According to PET-MAD-S 1.6 (machine-learned potential), MoW2N3 (space group R32, rhombohedral) has an elastic constant C44 of 94.98 GPa, a Poisson's ratio (Hill average) of 0.324, a longitudinal speed of sound in a polycrystal of 5.996 km/s, a transverse speed of sound in a polycrystal of 3.060 km/s and an elastic Debye temperature of 472.3 K.
According to PET-OMAD-S (machine-learned potential), CsInS2 (space group R-3m, rhombohedral) has an elastic constant C44 of 21.80 GPa, a Poisson's ratio (Hill average) of 0.304, a longitudinal speed of sound in a polycrystal of 3.870 km/s, a transverse speed of sound in a polycrystal of 2.053 km/s and an elastic Debye temperature of 230.1 K.
At the MACE-MPA-0 (machine-learned potential) level, MgSi4 (space group I4/m, tetragonal) shows an elastic constant C44 of 26.58 GPa, a Poisson's ratio (Hill average) of 0.416, a longitudinal speed of sound in a polycrystal of 5.517 km/s, a transverse speed of sound in a polycrystal of 2.089 km/s and an elastic Debye temperature of 281.5 K.
At the PET-OMat-S+D3(BJ) (machine-learned potential) level, MgAl2Te4 (space group R-3m, rhombohedral) shows an elastic constant C44 of 6.56 GPa and a Poisson's ratio (Hill average) of 0.304.
According to PET-OMAD-S (machine-learned potential), CaPtCu4 (space group P-6m2, hexagonal) has an elastic constant C44 of 50.05 GPa, a Poisson's ratio (Hill average) of 0.311, a longitudinal speed of sound in a polycrystal of 4.487 km/s, a transverse speed of sound in a polycrystal of 2.351 km/s and an elastic Debye temperature of 316.6 K.
According to PET-OMAD-S (machine-learned potential), Mg2CdP2 (space group P3m1, trigonal) has an elastic constant C44 of 25.94 GPa, a Poisson's ratio (Hill average) of 0.326, a longitudinal speed of sound in a polycrystal of 5.061 km/s, a transverse speed of sound in a polycrystal of 2.574 km/s and an elastic Debye temperature of 318.7 K.
According to r2SCAN, CsCl-type ScPt has an elastic constant C44 of 55.63 GPa, a Poisson's ratio (Hill average) of 0.367, a longitudinal speed of sound in a polycrystal of 4.328 km/s, a transverse speed of sound in a polycrystal of 1.981 km/s and an elastic Debye temperature of 254.8 K. When it is measured, the Debye temperature is 227 K (CsCl type, calorimetric, extrapolated to 0 K).
At the PET-MAD-S 1.6 (machine-learned potential) level, InGaAl2Sb4 (space group P-4m2) shows an elastic constant C44 of 32.42 GPa, a Poisson's ratio (Hill average) of 0.280, a Vickers hardness (empirical estimate) of 3.737 GPa, a longitudinal speed of sound in a polycrystal of 4.062 km/s, a transverse speed of sound in a polycrystal of 2.245 km/s and an elastic Debye temperature of 237.9 K.